Simulation summary

With r²SCAN, we obtain for an O atom (neighbours Zn at 1.92 Å (which has 3 O), In at 2.12 Å (5 O), In at 2.22 Å (5 O), In at 2.33 Å (6 O); 2.38 Å from the defect) at an O vacancy holding two H (charge +1; as two H on metals; the missing O was bonded to 2 In and 2 Zn; nearest metals In at 2.0 Å, In at 2.2 Å, Zn at 2.2 Å, Zn at 2.3 Å and Ga at 3.4 Å) in low-density amorphous structure of InGaZnO<sub>4</sub> at 5.24 grams per cubic centimetre (remark: a learned potential made the glass; this form is never the stable one in HSE06) a ¹⁷O Fermi contact term of -35.0 MHz, a smallest-magnitude ¹⁷O A-tensor principal component of -12.1 MHz, a ¹⁷O hyperfine coupling A<sub>yy</sub> (intermediate-magnitude principal value) of -12.4 MHz and a ¹⁷O hyperfine tensor eigenvalue of greatest magnitude of -80.6 MHz. With HSE06 on r²SCAN geometries, we obtain for an O atom (neighbours Ga at 1.90 Å (which has 4 O), Ga at 1.91 Å (4 O), Ga at 1.94 Å (3 O); 5.8 Å from the defect) at an O vacancy holding one H (charge 0; as H on metal; the missing O was bonded to 1 Ga and 3 Zn; nearest metals Zn at 2.0 Å, Zn at 2.0 Å, Ga at 2.0 Å, Zn at 2.1 Å and Zn at 3.6 Å) in amorphous Ga-Zn oxide (Ga:Zn = 1:1) (remark: not checked against measurements; a learned potential made the glass; this form is never the stable one in HSE06) a ¹⁷O Fermi contact term of -76.8 MHz, a smallest-magnitude ¹⁷O A-tensor principal component of -68.9 MHz, a ¹⁷O hyperfine coupling A<sub>yy</sub> (intermediate-magnitude principal value) of -69.1 MHz and a ¹⁷O hyperfine tensor eigenvalue of greatest magnitude of -92.4 MHz. Calculations on an O atom (neighbours Ga at 1.81 Å (which has 4 O), In at 2.18 Å (5 O), In at 2.18 Å (6 O); 2.78 Å from the defect) at an O vacancy (charge +1; the missing O was bonded to 1 In, 1 Ga and 1 Zn; nearest metals In at 1.9 Å, Zn at 2.0 Å, Ga at 2.7 Å, Zn at 3.4 Å and Ga at 3.5 Å) in amorphous In-Ga-Zn oxide (In:Ga:Zn = 1:2:1) with LAK on r²SCAN geometries (remark: not checked against measurements; a learned potential made the glass; it may ionize in a larger cell; this form is never the stable one in HSE06) yield a ¹⁷O Fermi contact term of -48.6 MHz, a smallest-magnitude ¹⁷O A-tensor principal component of -41.8 MHz, a ¹⁷O hyperfine coupling A<sub>yy</sub> (intermediate-magnitude principal value) of -41.9 MHz and a ¹⁷O hyperfine tensor eigenvalue of greatest magnitude of -62.2 MHz. Calculations on an O atom (neighbours Zn at 1.93 Å (which has 4 O), Zn at 1.96 Å (4 O), In at 2.06 Å (5 O), Zn at 2.23 Å (4 O); 2.31 Å from the defect) at interstitial H (charge 0; as H on metal; nearest metals Zn at 1.7 Å, Zn at 1.9 Å, Zn at 2.5 Å, Zn at 3.1 Å and Zn at 3.1 Å) in amorphous In-Zn mixed oxide with a molar In-to-Zn ratio of 1:1 with r²SCAN (remark: a learned potential made the glass; the structure isn't a minimum in HSE06; this form is never the stable one in HSE06) yield a ¹⁷O Fermi contact term of -49.4 MHz, a smallest-magnitude ¹⁷O A-tensor principal component of -34.7 MHz, a ¹⁷O hyperfine coupling A<sub>yy</sub> (intermediate-magnitude principal value) of -34.9 MHz and a ¹⁷O hyperfine tensor eigenvalue of greatest magnitude of -78.6 MHz. With r²SCAN, we obtain for an O atom (neighbours In at 2.13 Å (which has 4 O), In at 2.28 Å (6 O), In at 2.31 Å (6 O), In at 2.35 Å (5 O); 2.76 Å from the defect) at an O vacancy (charge +1; the missing O was bonded to 2 In and 2 Zn; nearest metals Zn at 2.0 Å, In at 2.1 Å, In at 2.3 Å, Zn at 2.4 Å and In at 3.2 Å) in amorphous phase of In-Ga-Zn-O with 1:1:2 cation stoichiometry (remark: not checked against measurements; a learned potential made the glass; this form is never the stable one in HSE06) a ¹⁷O Fermi contact term of -57.6 MHz, a smallest-magnitude ¹⁷O A-tensor principal component of -47.8 MHz, a ¹⁷O hyperfine coupling A<sub>yy</sub> (intermediate-magnitude principal value) of -48.5 MHz and a ¹⁷O hyperfine tensor eigenvalue of greatest magnitude of -76.4 MHz. With r²SCAN, we obtain for an O atom (neighbours Ga at 1.86 Å (which has 3 O), Ga at 1.89 Å (4 O), In at 2.24 Å (5 O); 3.12 Å from the defect) at an O vacancy (charge +1; the missing O was bonded to 1 In, 1 Ga and 1 Zn; nearest metals Ga at 1.7 Å, Zn at 2.0 Å, In at 2.5 Å, Ga at 3.1 Å and In at 3.5 Å) in amorphous phase of In-Ga-Zn-O with 1:3:2 cation stoichiometry (remark: not checked against measurements; a learned potential made the glass; this form is never the stable one in HSE06) a ¹⁷O Fermi contact term of -48.8 MHz, a smallest-magnitude ¹⁷O A-tensor principal component of -34.1 MHz, a ¹⁷O hyperfine coupling A<sub>yy</sub> (intermediate-magnitude principal value) of -34.5 MHz and a ¹⁷O hyperfine tensor eigenvalue of greatest magnitude of -77.8 MHz. With r²SCAN, we obtain for an O atom (neighbours Ga at 1.85 Å (which has 4 O), Ga at 2.16 Å (5 O), In at 2.18 Å (4 O), Ga at 2.33 Å (6 O); 2.43 Å from the defect) at an O vacancy holding one H (charge 0; as H on metal; the missing O was bonded to 3 Ga; nearest metals Ga at 1.8 Å, Ga at 2.1 Å, Ga at 2.3 Å, Ga at 3.2 Å and Ga at 3.3 Å) in amorphous In-Ga mixed oxide with a molar In-to-Ga ratio of 1:5 (remark: not checked against measurements; a learned potential made the glass; it may ionize in a larger cell; this form is never the stable one in HSE06) a ¹⁷O Fermi contact term of -69.0 MHz, a smallest-magnitude ¹⁷O A-tensor principal component of -54.0 MHz, a ¹⁷O hyperfine coupling A<sub>yy</sub> (intermediate-magnitude principal value) of -54.0 MHz and a ¹⁷O hyperfine tensor eigenvalue of greatest magnitude of -97.0 MHz. Calculations on an O atom (neighbours Zn at 1.98 Å (which has 4 O), In at 2.08 Å (4 O), Ga at 2.20 Å (4 O), In at 2.39 Å (6 O); 1.7 Å from the defect) at an O vacancy holding one H (charge 0; as H on metal; the missing O was bonded to 2 In and 2 Ga; nearest metals In at 1.7 Å, Zn at 1.8 Å, Ga at 2.2 Å, Ga at 3.2 Å and Ga at 3.6 Å) in amorphous phase of In-Ga-Zn-O with 2:3:1 cation stoichiometry with HSE06 on r²SCAN geometries (remark: not checked against measurements; a learned potential made the glass; it may ionize in a larger cell; this form is never the stable one in HSE06) yield a ¹⁷O Fermi contact term of -52.0 MHz, a smallest-magnitude ¹⁷O A-tensor principal component of -33.5 MHz, a ¹⁷O hyperfine coupling A<sub>yy</sub> (intermediate-magnitude principal value) of -33.7 MHz and a ¹⁷O hyperfine tensor eigenvalue of greatest magnitude of -88.8 MHz. With HSE06 on r²SCAN geometries, we obtain for an O atom (neighbours In at 2.11 Å (which has 5 O), In at 2.19 Å (6 O), In at 2.31 Å (6 O), In at 2.37 Å (4 O); 3.1 Å from the defect) at an O vacancy (charge +1; the missing O was bonded to 4 In; nearest metals In at 2.0 Å, In at 2.3 Å, In at 2.4 Å, In at 2.8 Å and In at 4.0 Å) in In<sub>2</sub>O<sub>3</sub> in the amorphous state (remark: not checked against measurements; a learned potential made the glass; it may ionize in a larger cell; this form is never the stable one in HSE06) a ¹⁷O Fermi contact term of -74.0 MHz, a smallest-magnitude ¹⁷O A-tensor principal component of -57.0 MHz, a ¹⁷O hyperfine coupling A<sub>yy</sub> (intermediate-magnitude principal value) of -58.0 MHz and a ¹⁷O hyperfine tensor eigenvalue of greatest magnitude of -107 MHz. With LAK on r²SCAN geometries, we obtain for an O atom (neighbours Ga at 1.84 Å (which has 4 O), Zn at 1.93 Å (4 O), In at 2.14 Å (5 O); H at 2.13 Å; 2.13 Å from the defect) at an O vacancy holding two H (charge +1; as two H on metals; the missing O was bonded to 2 In and 2 Zn; nearest metals Zn at 2.0 Å, In at 2.0 Å, Zn at 2.2 Å, In at 2.9 Å and Ga at 3.0 Å) in amorphous phase of In-Ga-Zn-O with 1:1:4 cation stoichiometry (remark: a learned potential made the glass; the structure isn't a minimum in HSE06; this form is never the stable one in HSE06) a ¹⁷O Fermi contact term of -44.3 MHz, a smallest-magnitude ¹⁷O A-tensor principal component of -22.8 MHz, a ¹⁷O hyperfine coupling A<sub>yy</sub> (intermediate-magnitude principal value) of -23.3 MHz and a ¹⁷O hyperfine tensor eigenvalue of greatest magnitude of -86.9 MHz. Calculations on an O atom (neighbours Ga at 1.89 Å (which has 4 O), In at 2.19 Å (4 O), In at 2.20 Å (6 O), In at 2.57 Å (5 O); 3.39 Å from the defect) at an O vacancy (charge +1; the missing O was bonded to 1 In, 1 Ga and 2 Zn; nearest metals Ga at 1.8 Å, In at 2.0 Å, Zn at 2.6 Å, Zn at 2.8 Å and Zn at 2.9 Å) in amorphous In-Ga-Zn oxide (In:Ga:Zn = 3:1:2) with r²SCAN (remark: not checked against measurements; a learned potential made the glass; the structure isn't a minimum in HSE06; this form is never the stable one in HSE06) yield a ¹⁷O Fermi contact term of -45.2 MHz, a smallest-magnitude ¹⁷O A-tensor principal component of -33.3 MHz, a ¹⁷O hyperfine coupling A<sub>yy</sub> (intermediate-magnitude principal value) of -33.5 MHz and a ¹⁷O hyperfine tensor eigenvalue of greatest magnitude of -68.8 MHz. With r²SCAN, we obtain for an O atom (neighbours Ga at 1.84 Å (which has 3 O), Zn at 1.92 Å (4 O), Ga at 2.18 Å (5 O); 2.02 Å from the defect) at an O vacancy holding one H (charge 0; as H on metal; the missing O was bonded to 2 Ga and 1 Zn; nearest metals Zn at 1.8 Å, Ga at 1.8 Å, Ga at 2.4 Å, Ga at 3.0 Å and Ga at 3.3 Å) in amorphous Ga-Zn mixed oxide with a molar Ga-to-Zn ratio of 2:1 (remark: not checked against measurements; a learned potential made the glass; this form is never the stable one in HSE06) a ¹⁷O Fermi contact term of -73.0 MHz, a smallest-magnitude ¹⁷O A-tensor principal component of -50.0 MHz, a ¹⁷O hyperfine coupling A<sub>yy</sub> (intermediate-magnitude principal value) of -50.0 MHz and a ¹⁷O hyperfine tensor eigenvalue of greatest magnitude of -119 MHz. With LAK on r²SCAN geometries, we obtain for an O atom (neighbours Zn at 1.98 Å (which has 4 O), Zn at 1.98 Å (5 O), Ga at 2.13 Å (5 O), In at 2.24 Å (5 O); 3.35 Å from the defect) at an O vacancy (charge +1; the missing O was bonded to 1 In, 1 Ga and 1 Zn; nearest metals Ga at 1.7 Å, In at 2.0 Å, Zn at 2.5 Å, Ga at 3.2 Å and Ga at 3.5 Å) in amorphous In-Ga-Zn oxide (In:Ga:Zn = 1:4:1) (remark: not checked against measurements; a learned potential made the glass; this form is never the stable one in HSE06) a ¹⁷O Fermi contact term of -46.0 MHz, a smallest-magnitude ¹⁷O A-tensor principal component of -34.2 MHz, a ¹⁷O hyperfine coupling A<sub>yy</sub> (intermediate-magnitude principal value) of -34.5 MHz and a ¹⁷O hyperfine tensor eigenvalue of greatest magnitude of -69.4 MHz. Calculations on an O atom (neighbours Zn at 2.00 Å (which has 4 O), Zn at 2.00 Å (4 O), Zn at 2.05 Å (4 O), In at 2.13 Å (3 O); 4.17 Å from the defect) at an O vacancy holding one H (charge 0; as H on metal; the missing O was bonded to 3 Zn; nearest metals Zn at 1.6 Å, Zn at 1.7 Å, Zn at 2.8 Å, Zn at 3.1 Å and In at 3.2 Å) in amorphous In-Zn oxide (In:Zn = 1:2) with r²SCAN (remark: not checked against measurements; a learned potential made the glass; this form is never the stable one in HSE06) yield a ¹⁷O Fermi contact term of -34.8 MHz, a smallest-magnitude ¹⁷O A-tensor principal component of -21.7 MHz, a ¹⁷O hyperfine coupling A<sub>yy</sub> (intermediate-magnitude principal value) of -21.9 MHz and a ¹⁷O hyperfine tensor eigenvalue of greatest magnitude of -60.8 MHz. Calculations on an O atom (neighbours Ga at 1.84 Å (which has 4 O), Ga at 1.90 Å (5 O), In at 2.19 Å (4 O); 3.21 Å from the defect) at an O vacancy holding one H (charge 0; as H on metal; the missing O was bonded to 3 In; nearest metals In at 1.9 Å, In at 2.1 Å, Ga at 3.2 Å, In at 3.3 Å and In at 3.5 Å) in amorphous In-Ga oxide (In:Ga = 1:1) with HSE06 on r²SCAN geometries (remark: not checked against measurements; a learned potential made the glass; it may ionize in a larger cell; this form is never the stable one in HSE06) yield a ¹⁷O Fermi contact term of -116 MHz, a smallest-magnitude ¹⁷O A-tensor principal component of -102 MHz, a ¹⁷O hyperfine coupling A<sub>yy</sub> (intermediate-magnitude principal value) of -102 MHz and a ¹⁷O hyperfine tensor eigenvalue of greatest magnitude of -144 MHz. Calculations on an O atom (neighbours Zn at 2.03 Å (which has 4 O), In at 2.11 Å (5 O), Zn at 2.12 Å (4 O), Zn at 2.18 Å (5 O); 2.48 Å from the defect) at interstitial H (charge 0; as H on metal; nearest metals Zn at 1.9 Å, Zn at 2.2 Å, Zn at 2.7 Å, Zn at 2.7 Å and Zn at 2.9 Å) in amorphous In-Zn oxide (In:Zn = 1:3) with r²SCAN (remark: a learned potential made the glass; this form is never the stable one in HSE06) yield a ¹⁷O Fermi contact term of -23.7 MHz, a smallest-magnitude ¹⁷O A-tensor principal component of -11.5 MHz, a ¹⁷O hyperfine coupling A<sub>yy</sub> (intermediate-magnitude principal value) of -11.8 MHz and a ¹⁷O hyperfine tensor eigenvalue of greatest magnitude of -47.8 MHz.